Simulation summary

## oxygen vacancy (V_O) in the vicinity of the Al$_2$O$_3$/Al$_{0.25}$Ga$_{0.75}$N(0001) interface, amorphous Al$_2$O$_3$ on Al$_{0.25}$Ga$_{0.75}$N(0001) (Ga face), interface no. 1, 2.7 Å from the interface into the Al$_2$O$_3$, site with 4 Al nearest neighbours
HISS results
remark: one site in one model; one charge is only metastable; not converged with the cell's size; a lower structure may be missing; the same calculation in HSE06 missed its lab check
E$_t$ − E$_v$ (+2/+1), Al$_{0.25}$Ga$_{0.75}$N: 4.85 eV

## threefold-coordinated N with a dangling bond (bonded to two Ga and one Al) near Si$_3$N$_4$/Al$_{0.25}$Ga$_{0.75}$N interfaces on polar Al$_{0.25}$Ga$_{0.75}$N faces, depth 1.1 Å in the Al$_{0.25}$Ga$_{0.75}$N, N-polar (000-1) face against Si$_3$N$_4$, interface 2
TASK results
remark: one site in one model; the same calculation in HSE06 failed its lab check on Si and SiC
E$_t$ − E$_v$ (0/-1), Al$_{0.25}$Ga$_{0.75}$N: 0.98 eV